First-principles data

We ran optB88-vdW//rev-vdW-DF2 on the dissociation of adsorbed HCHO into adsorbed HCO and H on C6H6-precovered Mo(110) (1.7 C6H6 per nm²) (1.75 nm² surface supercell) (remark: the same calculation in rev-vdW-DF2 missed its lab check on clean surfaces' barriers; the clean surface's cell may differ in width) and found that its TS energy shift, covered minus clean surface, gas-referenced is -0.03 eV. When the reaction Rh(hfac)(CO)2* → Rh(hfac)(CO)* + CO* on Rh(211) precovered with 5.6 Al per nm² (1.78 nm² cell, hfac: hexafluoroacetylacetonate) is calculated with RPBE//rev-vdW-DF2 (remark: it binds differently on the clean surface), the TS energy shift, covered minus clean surface, gas-referenced is -1.61 eV. We ran rev-vdW-DF2 on HCHO* → CH2* + O* on acac-precovered Ir(111) (3.1 acac/nm²) (1.61 nm² cell, acac: acetylacetonate) (remark: this method missed its lab check on clean surfaces' barriers; the layer has a lower arrangement that the search missed; the barrier may be too high, as the path starts above the reactants' lowest state; the search may have missed a lower arrangement of the layer; the clean surface's cell may differ in width) and found that its TS energy shift, covered minus clean surface, gas-referenced is 0.76 eV.